MS-B86bl predicts that Fe3Mo (space group No. 223) (lattice parameters set to CrFe3 values) (remark: doubtful) has a density of electronic states g(E) within roughly 0.2 eV on either side of the Fermi level of 0.373 states/eV per atom, a spin polarization around the Fermi energy of -43.55 % and a maximum local spin moment of 2.112 μB. PBEsol+DMFT predicts that PtNi (space group No. 166) has a largest paramagnetic-state d-shell local moment at long times of 0.523 μB, a maximum equal-time d-shell moment of 1.054 μB and a QP mass enhancement of 2.396. rVV10 predicts that C5H13Cl3N2Mg (space group No. 4) has a minimum optical phonon frequency ω_min at the Γ point (imaginary modes negative) of 38.09 cm-1. PBEsol gives ZrCu4Cd (space group F-43m) (remark: without LO-TO splitting) a top zone-centre optical mode of 319 cm-1. vdW-DF-C09 predicts that ordered Mg0.2Hg0.8S0.2Te0.8 (space group No. 119) has a ΔEf of -0.27 eV atom⁻¹. SevenNet-0 (machine-learned potential) predicts that CaPdCu (space group Imma) has a minimum optical phonon frequency ω_min at the Γ point (imaginary modes negative) of 80.82 cm-1. PBEsol predicts that Sc8AsPBi6 (space group Immm) has a density of electronic states g(E) within roughly 0.4 eV on either side of the Fermi level of 0.287 states/eV per atom. LDA predicts that YBrClI (space group P-1) (+1% uniaxial strain along [010], other dimensions held) has a calculated Eg (direct) of 2.504 eV. HSE06 gives SrTe3 (space group No. 113) (1 GPa) a relative volume change of -3.018 %. GW (G0W0 from PBEsol) predicts that ordered TlBr0.8I0.2 (space group No. 12) ((001) biaxial strain, ε = +1.5%) has a calculated Eg (direct) of 3.082 eV. PBEsol gives Ru2CoPtNi2 (space group No. 99) a calculated electronic band gap of 0.00 eV. PBEsol+D3(BJ) gives CeGa (space group Cmcm) a net magnetization of 0.41 μB/atom. WC predicts that Ga2InAs2Sb (space group P3m1) has a ΔEf of -0.16 eV atom⁻¹. GLLB-SC gives elemental nitrogen (space group No. 194) ((0001) biaxial strain, ε = -2%) (remark: doubtful: the differences between the cells may be largely numerical noise or rounding) a conduction-band effective mass of 2.17 m₀. PET-OMat-S (machine-learned potential) gives La2YBiTe2 (space group No. 44) (uniaxially strained by +1.2% along [001]) a strain energy of 0.586 meV/atom and a uniaxial stress (+ tensile, − compressive) of 0.465 GPa. CHGNet 0.3.0 (machine-learned potential) gives Ti4WCu3 (space group No. 123) ((100) biaxial strain, ε = -4.5%) an average volume per atom of 14.7 A^3/atom.